Computed values

Compound & Space group & System & Method & Remark & Result \\
\hline
Li2Co3B2 & Pbam & (110) surface & the study of adsorption in HSE06+D4 (starting from r2SCAN's structures) & - & HSE06-D4 E$_{ad}$ of H -1.05 eV \\
Li$_4$SrCu$_2$(010) surface & Cmmm, No. 65 & - & the study of adsorption in HSE06+D4 (starting from r2SCAN's structures) & - & HSE06-D4 E$_{ad}$ of H -0.79 eV; HSE06-D4 adsorption energy of CO -1.29 eV; HSE06+D4 adsorption energy difference ΔE_H* − ΔE_CO* 0.50 eV \\
Th$_2$Al$_2$C$_3$(031) surface & Pnnm, No. 58 & - & the study of adsorption in HSE06+D4 (starting from r2SCAN's structures) & at this coverage & HSE06-D4 E$_{ad}$ of H -0.48 eV \\
Y$_5$Ni$_6$(010) surface & Cmmm, No. 65 & - & the study of adsorption in HSE06+D4 (starting from r2SCAN's structures) & on one of two sides that nearly tie & HSE06-D4 E$_{ad}$ of H -0.99 eV; HSE06-D4 adsorption energy of CO -2.35 eV; HSE06+D4 adsorption energy difference ΔE_H* − ΔE_CO* 1.36 eV \\
wurtzite InP & P63mc & (10-10) surface & the study of adsorption in HSE06+D4 (starting from r2SCAN's structures) & - & HSE06-D4 E$_{ad}$ of H 0.12 eV \\
CaTi2O4-type Fe$_3$O$_4$(130) surface & - & - & the study of adsorption in HSE06+D4 (starting from r2SCAN's structures) & - & HSE06-D4 E$_{ad}$ of H -0.71 eV \\
BaCaSi(101) surface & Pnma, No. 62 & - & the study of adsorption in HSE06+D4 (starting from r2SCAN's structures) & at this coverage & HSE06-D4 E$_{ad}$ of H -0.49 eV \\
BaAg$_6$Sn$_2$(001) surface & P4/mmm, No. 123 & - & the study of adsorption in HSE06+D4 (starting from r2SCAN+rVV10's structures) & - & HSE06-D4 E$_{ad}$ of H 0.25 eV \\
TiNb$_6$Mo$_3$(10$\bar{2}$) surface & P2$_1$/m, No. 11 & - & the study of adsorption in HSE06+D4 (starting from r2SCAN's structures) & - & HSE06-D4 E$_{ad}$ of H -1.19 eV \\
V$_2$B$_3$(131) surface & Cmcm, No. 63 & - & the study of adsorption in HSE06+D4 (starting from r2SCAN's structures) & - & HSE06-D4 E$_{ad}$ of H -0.79 eV; HSE06-D4 adsorption energy of CO -1.67 eV; HSE06+D4 adsorption energy difference ΔE_H* − ΔE_CO* 0.88 eV \\
Zr$_2$TlC MAX phase(0001) surface & - & - & the study of adsorption in HSE06+D4 (starting from r2SCAN's structures) & - & HSE06-D4 E$_{ad}$ of H -1.69 eV \\
InGaN$_2$(110) surface & Pmc2$_1$, No. 26 & - & the study of adsorption in HSE06+D4 (starting from r2SCAN's structures) & - & HSE06-D4 E$_{ad}$ of H -1.32 eV \\
SmHf$_2$N$_3$(110) surface & I4/mmm, No. 139 & - & the study of adsorption in HSE06+D4 (starting from r2SCAN's structures) & - & HSE06-D4 E$_{ad}$ of H -0.65 eV; HSE06-D4 E$_{ad}$ of N -0.40 eV; E$_{ads}$(H) − E$_{ads}$(N) (HSE06+D4) -0.25 eV \\
ErRhP(112) surface & I4$_1$md, No. 109 & - & the study of adsorption in HSE06+D4 (starting from r2SCAN's structures) & - & HSE06-D4 E$_{ad}$ of H -0.79 eV; HSE06-D4 adsorption energy of CO -1.97 eV; HSE06+D4 adsorption energy difference ΔE_H* − ΔE_CO* 1.17 eV \\
CdAlSbTe(11$\bar{2}$0) surface & R3m, No. 160 & - & the study of adsorption in HSE06+D4 (starting from r2SCAN+rVV10's structures) & - & HSE06-D4 E$_{ad}$ of H 0.36 eV \\
AgCuZnGeTe$_4$(110) surface & I$\bar{4}$, No. 82 & - & the study of adsorption in HSE06+D4 (starting from r2SCAN's structures) & at this coverage & HSE06-D4 E$_{ad}$ of H 0.38 eV \\
Y3ZnN & Pm-3m & (100) surface & the study of adsorption in HSE06+D4 (starting from r2SCAN's structures) & - & HSE06-D4 E$_{ad}$ of H -0.98 eV \\
In$_2$AsP(112) surface & P$\bar{4}$m2, No. 115 & - & the study of adsorption in HSE06+D4 (starting from r2SCAN's structures) & - & HSE06-D4 E$_{ad}$ of H 0.24 eV \\
Hf$_2$N$_2$S(0001) surface & P$\bar{3}$m1, No. 164 & - & the study of adsorption in HSE06+D4 (starting from r2SCAN+rVV10's structures) & at this coverage & HSE06-D4 E$_{ad}$ of H 0.98 eV \\
TaAl2 & I41/amd & (116) surface & the study of adsorption in HSE06+D4 (starting from r2SCAN's structures) & - & HSE06-D4 E$_{ad}$ of H -0.666 eV \\
Hf$_5$Te$_4$(110) surface & I4/m, No. 87 & - & the study of adsorption in HSE06+D4 (starting from r2SCAN's structures) & - & HSE06-D4 E$_{ad}$ of H -0.48 eV \\
TlHo$_3$Te$_2$(103) surface & Immm, No. 71 & - & the study of adsorption in HSE06+D4 (starting from r2SCAN+rVV10's structures) & - & HSE06-D4 E$_{ad}$ of H -0.35 eV \\
Ir$_2$ZrSi(112) surface & Cmcm, No. 63 & - & the study of adsorption in HSE06+D4 (starting from r2SCAN's structures) & - & HSE06-D4 E$_{ad}$ of H -1.10 eV \\
Zr3As & P42/n & (110) surface & the study of adsorption in HSE06+D4 (starting from r2SCAN's structures) & - & HSE06-D4 E$_{ad}$ of H -1.15 eV; HSE06-D4 E$_{ad}$ of N -2.45 eV; E$_{ads}$(H) − E$_{ads}$(N) (HSE06+D4) 1.30 eV \\
ZrMoGe(210) surface & Pnma, No. 62 & - & the study of adsorption in HSE06+D4 (starting from r2SCAN's structures) & - & HSE06-D4 E$_{ad}$ of H -1.25 eV; HSE06-D4 adsorption energy of OH -1.74 eV; HSE06+D4 adsorption energy difference ΔE_H* − ΔE_OH* 0.49 eV \\
ZnBeO$_2$(010) surface & Pna2$_1$, No. 33 & slab: large & the study of adsorption in HSE06+D4 (starting from r2SCAN's structures) & - & HSE06-D4 E$_{ad}$ of H 1.08 eV \\
Zr$_3$N(11$\bar{2}$3) surface & R$\bar{3}$c, No. 167 & - & the study of adsorption in HSE06+D4 (starting from r2SCAN's structures) & - & HSE06-D4 E$_{ad}$ of H -1.68 eV \\
Y$_3$MoO$_6$(0001) surface & R$\bar{3}$, No. 148 & - & the study of adsorption in HSE06+D4 (starting from r2SCAN's structures) & - & HSE06-D4 E$_{ad}$ of H -0.91 eV \\
Ga$_2$SnTe(110) surface & I$\bar{4}$2d, No. 122 & - & the study of adsorption in HSE06+D4 (starting from r2SCAN's structures) & at this coverage & HSE06-D4 E$_{ad}$ of H 0.12 eV \\
CsTlSe(111) surface & P4/nmm, No. 129 & - & the study of adsorption in HSE06+D4 (starting from r2SCAN+rVV10's structures) & at this coverage & HSE06-D4 E$_{ad}$ of H 0.83 eV \\
Hf$_3$N(11$\bar{2}$3) surface & R$\bar{3}$c, No. 167 & - & the study of adsorption in HSE06+D4 (starting from r2SCAN's structures) & - & HSE06-D4 E$_{ad}$ of H -1.59 eV \\
Nb$_3$GaSi(131) surface & Cmmm, No. 65 & - & the study of adsorption in HSE06+D4 (starting from r2SCAN's structures) & - & HSE06-D4 E$_{ad}$ of H -1.49 eV \\